Computed values

- free pair of neutral nitrogen and chromium atoms, lowest electronic state found, relative to the separate atoms: scalar-relativistic LDA (remark: not checked against measurements) interaction energy at a separation of 0.1 Å 12027.2 eV, interaction energy at a separation of 0.125 Å 8395.4 eV, interaction energy at a separation of 0.15 Å 6132.9 eV, interaction energy at a separation of 0.2 Å 3532.1 eV, interaction energy at a separation of 0.25 Å 2184.0 eV, interaction energy at a separation of 0.3 Å 1435.1 eV
- Si(001)–SiO$_{2}$ interface, Si atom (bonded to 1 N at 1.83 Å and 3 Si at 2.36 to 2.45 Å; bonded to the added N; 1.9 Å into the Si from the interface) at a Si dangling bond (backed by three Si, a model of the Pb1 centre) with N in place of the Si (charge 0; 1.2 Å into the Si from the interface) in a stack: r²SCAN ΔSCF on HSE06 geometries (remark: atoms' shifts narrowly missed their lab check; one small model of the interface; the frozen core made Si's shifts 12% too large in test molecules) ΔBE (Si 2p, same atom, with defect minus without) 0.96 eV
- amorphous SiO2 with 4.1 OH per nm², reaction O-H* + Ru(EtCp)2 → O-Ru(EtCp)* + EtCpH (Ru(EtCp)2 = bis(ethylcyclopentadienyl)ruthenium) at a full inhibitor layer of dichlorodimethylsilane (bound by SiMe2Cl2 + H* → SiC2H6Cl* + HCl; 2.8 per nm²), less one molecule per cell,, 1.45 nm² cell, gas at 10 Pa: transition-state theory on r²SCAN+rVV10 (remark: not checked against measurements; one patch of a glass that a learned potential made; the slab has a lower form; with estimated vibrations) base-10 logarithm of the product desorption rate constant in s⁻¹ at 250 °C 10.3, lg of the reactive collision probability at the surface at 250 °C -24.4
- amorphous In-Ga-O with In:Ga = 2:1, O atom (bonded to 3 In and 1 Ga; 3.28 Å from the defect) at interstitial H (charge -1; as a hydroxyl; nearest metals Ga at 2.4 Å, In at 2.5 Å, Ga at 2.6 Å, In at 2.6 Å and In at 2.7 Å): HSE06 on r²SCAN geometries (remark: such values missed their lab check; a learned potential made the glass; metals trap two of the electrons, and in HSE06 such forms are almost never as stable as charge +1) ¹⁷O quadrupole coupling C_Q (eQV_zz/h) -3.93 MHz
- cyclo[C(CHCH)CH(O)CHCHCHCH]* + O* → cyclo[C(CHC)CH(O)CHCHCHCH]* + OH* on Ru(10$\bar{1}$5): rev-vdW-DF2 (remark: not checked against measurements) reaction energy for separately adsorbed reactants and products -0.41 eV
- 3-atom Ir cluster adsorbed on Cl-passivated Si(100)-2×1, one Cl bonded to every dimer atom, lowest form found, including any reaction with the surface: DFT (PBEsol) (remark: the same calculation in r2SCAN+rVV10 missed its lab check; may include a change of the surface itself; an atom lies within the surface; it reacts with the surface, and a lower structure may well be missing) excess energy per atom relative to the bulk metal 1.12 eV, per-atom atomization energy of the supported cluster, to free atoms and the bare surface 7.26 eV
- atomic Cl adlayer on Cu(111), 0.9 nm² cell: rev-vdW-DF2 work function for an areal density of 8.9 adsorbates per nm² 5.99 eV, Bader net charge per adsorbed species (mean) at 8.9/nm² -0.45 e, work function for an areal density of 10.0 adsorbates per nm² 6.27 eV, Bader net charge per adsorbed species (mean) at 10.0/nm² -0.44 e, work function for an areal density of 12.2 adsorbates per nm² 6.92 eV, Bader net charge per adsorbed species (mean) at 12.2/nm² -0.37 e
- MgCl$_{2}$(10$\bar{1}$4), reaction Mg(HCOO)2* → Mg vacancy + Mg(HCOO)2(g) at a top Mg atom (originally bonded to 5 Cl), 1.56 nm² cell: ωB97M-V//r²SCAN+rVV10 (remark: not checked against measurements) energy cost of releasing the etch product from the surface into the gas phase 3.34 eV